Crystal & Symmetry & Functional & Result \\
\hline
Na₂O₂ & P-62m & G0W0 with the Bethe-Salpeter equation (from r²SCAN) & lowest direct exciton energy (G0W0+BSE) 3.87 eV; computed Eb of the optical-gap exciton 2.64 eV \\
TlPb₂Nb₃O₁₀ & Pmc2₁ & G0W0 with the Bethe-Salpeter equation (from r²SCAN) & lowest direct exciton energy (G0W0+BSE) 3.34 eV; computed Eb of the optical-gap exciton 0.43 eV \\
Na₂PdP₂S₆ & C2/m & G0W0 with the Bethe-Salpeter equation (from r²SCAN) & lowest direct exciton energy (G0W0+BSE) 1.87 eV; S1 exciton binding energy on the G₀W₀ band structure 0.70 eV \\
LaF3 & P63/mmc & G0W0 with the Bethe-Salpeter equation (from r²SCAN) & lowest direct exciton energy (G0W0+BSE) 10.56 eV; computed Eb of the optical-gap exciton 1.01 eV \\
antifluorite K₂O & - & G0W0 with the Bethe-Salpeter equation (from r²SCAN) & lowest direct exciton energy (G0W0+BSE) 3.42 eV; computed Eb of the optical-gap exciton 0.73 eV \\
Ba2Ag2Te3 & R-3m & G0W0 with the Wannier-Mott model (from r²SCAN) & lowest direct exciton energy (G0W0+BSE) 2.30 eV \\
W2PSe4Cl3 & R3 & G0W0 with the Wannier-Mott model (from r²SCAN) & lowest direct exciton energy (G0W0+BSE) 1.95 eV \\
AgZnVO4 & I-4 & G0W0 with the Bethe-Salpeter equation (from r²SCAN) & lowest direct exciton energy (G0W0+BSE) 3.39 eV; computed Eb of the optical-gap exciton 0.95 eV \\
Li₂ThN₂ & P-3m1 & G0W0 with the Bethe-Salpeter equation (from r²SCAN) & lowest direct exciton energy (G0W0+BSE) 3.46 eV; computed Eb of the optical-gap exciton 0.22 eV \\
LiLuZnN2 & P3m1 & G0W0 with the Wannier-Mott model (from r²SCAN) & lowest direct exciton energy (G0W0+BSE) 2.84 eV \\
Na₄ZnPCl₃ & P6₃/mmc & G0W0 with the Wannier-Mott model (from r²SCAN) & lowest direct exciton energy (G0W0+BSE) 3.14 eV \\
LiBaH3 & Pm-3m & G0W0 with the Bethe-Salpeter equation (from r²SCAN) & lowest direct exciton energy (G0W0+BSE) 4.45 eV; computed Eb of the optical-gap exciton 0.19 eV \\
CaPbClF3 & P4/nmm & G0W0 with the Bethe-Salpeter equation (from r²SCAN) & lowest direct exciton energy (G0W0+BSE) 5.81 eV; computed Eb of the optical-gap exciton 0.56 eV \\